Crystal	Symmetry	Case	expt.	Functional	Result
ZrGa2-type Al2Ti(100) slab	-	7.8 Å film	-	r²SCAN+D3(BJ)-ATM	surface energy 2.10 J/m²
cristobalite-type BAsO4	-	-	a = 4.459, c = 6.796 Å (tetragonal), density = 3.642 g/cm³	PBEsol	lattice constant a 4.523 Å; lattice constant c 6.809 Å; density 3.570 g/cm³; mean distance to the nearest neighbour 1.513 Å; shortest distance between two atoms 1.473 Å
PdPtGe2	Pmc21	-	-	PBE	energy of formation -0.46 eV per atom
Sn2GeSeTe2(11-20) slab	P3m1	8.5 Å film	-	r2SCAN	calculated smallest direct gap 1.049 eV
Na3SbS4(001) slab	I-43m	17.8 Å film	-	r2SCAN	ionization potential 6.46 eV
GeZrO4(010) slab	Cmmm	10.0 Å film	-	r²SCAN+rVV10	ionization potential 7.20 eV
CoCu2	I4/mmm	(001) surface, 11.2 Å film	-	PBE	work function 4.54 eV
NbTiS4	Cmmm	point defect P_{S} (next to 2 Nb and 1 Ti), 1 in 16	-	PBEsol	density of states within about 0.4 eV of the Fermi level 0.413 states/eV per atom